Computed values

compound	system	functional	bond order (Wiberg) of the Si–H linkage to the departing fragment	intrinsic atomic orbital partial charge on the central silicon atom [e]	net atomic charge of the leaving H from IAO population analysis [e]	Wiberg index of the developing Si···O bond
first transition state in the aqueous oxidation of the Si-H bond of SiH-H on an edge of a ten-atom cage cut from silicon and capped with H, as on a (100) face (a cluster model of silicon) by peracetic acid	3 further explicit waters, etchant at 1 mol/L, multistep oxidation; at this point: Si-O forms and 2 H transfers	ωB97M-V/SMD//B3LYP-D4	0.92	0.46	-0.15	0.27